crystal	case	theory	remark	result
alpha-quartz silicon(IV) oxide	C–vacancy defect pair (CSi–VSi), charge 0, atom: C with 4 O at 1.36 to 1.48 Å, part of the defect	DFT-r2SCAN	-	ground-state partial charge on carbon from Bader analysis 2.24 e
0.5 ML O(3-fold hollow)/Mo(110)-(2×1)	C atom (in C3H9Si; bonded to 3 H and Si; one of 3 alike) of the adsorbed product of the step SiMe3(NMe2) → SiMe3* + NMe2*, areal coverage of 0.89 per square nanometer	r2SCAN on r2SCAN+rVV10 geometries	the product may have lower forms; the hole is probably overscreened in this small cell	final-state Bader charge of C, including the core-hole charge -1.42 e; adsorbate Bader electron gain in the core-hole state (overstates charge transfer) 0.31